* tetragonal Ir$_2$NiSi$_6$ (100) (space group I4/mmm), 5.9 Å film: GGA-PBEsol calculated band gap 0.00 eV